Crystal & Space group & System & Functional & Remark & Result \\
\hline
β-cristobalite SiO2 & I-42d & ε_biax = +2.4% in the (100) plane, all other strains zero & BKS (force field) & doubtful & E(ε) − E(0) 22.78 meV atom⁻¹; mean in-plane stress (negative in compression) 8.604 GPa \\
Pd2Pt7AuAg & Cm & +1% biaxial strain in the (010) plane & EAM (force field) & - & E(ε) − E(0) 1.788 meV atom⁻¹; mean in-plane stress (negative in compression) 1.847 GPa \\
beryllium mercury selenide BeHg4Se5 & I-4 & -1.6% (100) biaxial strain & r2SCAN & - & E(ε) − E(0) 2.684 meV atom⁻¹; mean in-plane stress (negative in compression) -1.006 GPa \\
BaBiSe2F & P4/nmm & +1.5% uniaxial strain along [110], other dimensions held & SevenNet-0 (machine-learned potential) & - & E(ε) − E(0) 1.491 meV atom⁻¹; stress along the uniaxial loading direction (positive for tension) 1.120 GPa \\
lanthanum iron rhodium germanide La2FeRhGe4 & Amm2 & +1.5% (010) biaxial strain & r2SCAN & - & E(ε) − E(0) 4.577 meV atom⁻¹; mean in-plane stress (negative in compression) 2.594 GPa \\
ScCu7O12 & Im-3 & -1.5% biaxial strain in the (110) plane & SevenNet-l3i5 (machine-learned potential) & - & E(ε) − E(0) 3.434 meV atom⁻¹; mean in-plane stress (negative in compression) -3.876 GPa \\
Ba1 Ge1 S4 Sr1 & P2_1/m & uniaxial [100] strain of -1.6% & MACE-MPA-0 (machine-learned potential) & - & E(ε) − E(0) 0.760 meV atom⁻¹; stress along the uniaxial loading direction (positive for tension) -0.531 GPa \\
epsilon-Ti2N & P4_2/mnm & [110], [001] shear strain component = +1.5% & GFN1-xTB (tight binding) & - & E(ε) − E(0) 0.737 meV atom⁻¹; σ_shear 1.266 GPa \\
Hf2InTe4 & P2/m & +3% uniaxial strain along [010], other dimensions held & SevenNet-l3i5 (machine-learned potential) & - & E(ε) − E(0) 3.896 meV atom⁻¹; stress along the uniaxial loading direction (positive for tension) 1.177 GPa \\
copper chromium aluminum selenide CuCr4AlSe8 & F-43m & uniaxially strained by +2% along [110], zero transverse strain & PET-OMat-S (machine-learned potential) & - & E(ε) − E(0) 2.964 meV atom⁻¹; stress along the uniaxial loading direction (positive for tension) 2.250 GPa \\
rock-salt TlCl & Fm-3m & +1% biaxial strain in the (110) plane & PET-OMat-S (machine-learned potential) & - & E(ε) − E(0) 0.606 meV atom⁻¹; mean in-plane stress (negative in compression) 0.270 GPa \\
ZrSn2S4Se2 & Cm & +1.6% uniaxial strain along [010] & PET-OMat-S+D3(BJ) (machine-learned potential) & - & E(ε) − E(0) 1.771 meV atom⁻¹; stress along the uniaxial loading direction (positive for tension) 1.522 GPa \\
MnFeCo2Ni intermetallic & Fmm2 & ε_biax = +2.4% in the (001) plane, all other strains zero & SevenNet-0 (machine-learned potential) & doubtful: it relaxed to a cell whose proportions differ from the given one's by over 8% & E(ε) − E(0) 19.43 meV atom⁻¹; mean in-plane stress (negative in compression) 9.652 GPa \\
tin telluride SnTe2 & Pa-3 & +3% (111) biaxial strain & r2SCAN & - & E(ε) − E(0) 4.352 meV atom⁻¹; mean in-plane stress (negative in compression) 0.669 GPa \\
ordered HgS0.25Te0.75 & P-43m & -0.75% (001) biaxial strain & r2SCAN & - & E(ε) − E(0) 0.401 meV atom⁻¹; mean in-plane stress (negative in compression) -0.267 GPa \\
TeO2 & Ima2 & +3% shear strain between [001] and [100] & r2SCAN & - & E(ε) − E(0) 0.465 meV atom⁻¹; σ_shear 0.308 GPa \\